vdW-DF3-opt1 run on Sr₂AuAs (R3̄m) finished: ΔE (vs. Fm3̄m phase) = 89.21 meV per atom
AM05 run on Cu₃Al (P6₃/mmc) (remark: doubtful: it includes the strain energy of another functional's geometry) finished: ΔE (vs. Fm3̄m phase) = -19.03 meV per atom
HSE06 hybrid DFT run on NbW₃ (Immm) (remark: doubtful: it includes the strain energy of another functional's geometry) finished: ΔE (vs. Fm3̄m phase) = 9.41 meV per atom
WC run on Y2ZnAl (Amm2) (remark: doubtful: it includes the strain energy of another functional's geometry) finished: ΔE (vs. Fm3̄m phase) = 42.99 meV per atom
HSE12s run on HfGe (P6₃/mmc), started as NiAs type (remark: doubtful: it includes the strain energy of another functional's geometry) finished: ΔE (vs. Fm3̄m phase) = 111.4 meV per atom
DFT-LDA run on SrHfF₆ (Fm3̄m), started as R-3 (remark: doubtful: it includes the strain energy of another functional's geometry) finished: ΔE (vs. Fm3̄m phase) = 0.01 meV per atom
rVV10 run on IrGe₂ (P6/mmm) (remark: doubtful: it includes the strain energy of another functional's geometry) finished: ΔE (vs. Fm3̄m phase) = 720.7 meV per atom
r2SCAN meta-GGA run on Li2O (Pnma) finished: ΔE (vs. Fm3̄m phase) = 88.60 meV per atom